Simulation summary

r2SCAN gives Li2BaV2O7 in R32 a magnitude of CQ(Ba) of 28.6 MHz, a highest ν_NQR(Ba) of 14.3 MHz, a principal EFG component Vzz at the V site of 1.48 ×10²¹ V/m², a V-site field-gradient asymmetry parameter of 0.00, a magnitude of CQ(V) of 1.86 MHz and a highest ν_NQR(V) of 0.399 MHz.

r2SCAN+rVV10 gives BaVTe₃ in Cmc2₁, #36 a magnitude of CQ(V) of 1.62 MHz and a highest ν_NQR(V) of 0.340 MHz.

r2SCAN predicts that ZrRu₄Sn₃ in I4/mmm, #139 has a magnitude of CQ(Ru) of 10.1 MHz and a highest ν_NQR(Ru) of 2.92 MHz.

r2SCAN+rVV10 predicts that Rb₂CuAlP₂ in Ibam, #72 has a magnitude of CQ(Cu) of 8.82 MHz, a highest ν_NQR(Cu) of 4.43 MHz, a principal EFG component Vzz at the Al site of 0.187 ×10²¹ V/m², an Al-site field-gradient asymmetry parameter of 0.36, a magnitude of CQ(Al) of 0.662 MHz and a highest ν_NQR(Al) of 0.194 MHz.

r2SCAN gives La₂Pt₄CuZn₃ in P4̄m2, #115 a magnitude of CQ(Cu) of 0.784 MHz and a highest ν_NQR(Cu) of 0.392 MHz.

r2SCAN gives SrCa₁₄La in P4/mmm, #123 a magnitude of CQ(La) of 3.30 MHz and a highest ν_NQR(La) of 0.699 MHz.

r2SCAN gives NbFe₉Al₂ in P4/mmm, #123 a magnitude of CQ(Al) of 0.388 MHz and a highest ν_NQR(Al) of 0.117 MHz.

r2SCAN predicts that MgCuGa₂ in R3m, #160 has a magnitude of CQ(Cu) of 9.04 MHz and a highest ν_NQR(Cu) of 4.52 MHz.